Simulation summary

Crystal & Space group & Method & Volume [Å³/atom] \\
\hline
PaRu2Ga & Fm-3m & r2SCAN meta-GGA & 17.1 \\
Na4Al3BS8 & P-4 & r2SCAN+rVV10 & 20.8 \\